First-principles data

Q: What does r2SCAN+U+rVV10 give for NiSeO3 (Pnma)?
A: The volume is 10.9 Å³/atom.